When a (001)-oriented surface of Ca-Mg compound Ca3Mg4 (#139) (14.7 Å thick film) is calculated with vdW-DF-cx, the work function is 1.6 eV.